compound  symmetry  theory  result
BaPd5As3  Cmcm  r2SCAN  ρλ along the worst axis 45.0 ×10⁻¹⁶ Ω m²
K3Tl3PbO8  R-3m  r2SCAN  mean atoms-in-molecules (AIM) basin volume for K 19.0 Å3; mean atoms-in-molecules (AIM) basin volume for Tl 16.6 Å3; mean atoms-in-molecules (AIM) basin volume for Pb 14.2 Å3; mean atoms-in-molecules (AIM) basin volume for O 15.4 Å3
Sr2PtTiO6  P21/c  r2SCAN  closest Ti–O contact distance 1.95 Å; closest Pt–O contact distance 2.00 Å; closest Sr–O contact distance 2.54 Å
HgGa2Se3S  P1  r2SCAN+rVV10  occupied Se 4p band centre relative to the VBM -2.23 eV; sulfur 3p occupation number per atom 4.7; occupied S 3p band centre relative to the VBM -2.59 eV
Dy2ZnS4  Pnma  r2SCAN shifted to the HSE06 gap  a-axis refractive index at 589 nm 2.43; b-axis refractive index at 589 nm 2.45; index of refraction for c-polarized light (589 nm) 2.43
Cs2CdZnCl6  Fm-3m  r2SCAN+rVV10  E_f -1.84 eV atom⁻¹
Mg8In2Ga  C2/m  r2SCAN  unsigned quadrupole coupling constant (QCC) of Ga 4.03 MHz; highest Ga NQR frequency 2.16 MHz
CsRhTe2  R-3m  r2SCAN+rVV10  mean atoms-in-molecules (AIM) basin volume for Cs 36.4 Å3; mean atoms-in-molecules (AIM) basin volume for Rh 18.8 Å3; mean atoms-in-molecules (AIM) basin volume for Te 33.2 Å3